Calculated properties

1. OH-terminated α-cristobalite SiO₂(101) with 4.9 single Si-OH groups per nm², band of the O-H stretch of weakly hydrogen-bonded OH bonded to Si (the lower in wavenumber of 2 such; one mode per cell) at the reacting site before the step Hf-O-H* + AlMe3 → Hf-O-AlMe2* + CH4 (earlier: HfCl4 binds at O-H and loses Cl as HCl, then H2O replaces the grafted group's Cl with OH, releasing HCl (three times)), slab model with a cell area of 1.6 nm²: r2SCAN+rVV10 (remark: not checked against measurements) surface-normal component of the infrared intensity per cell 16 km/mol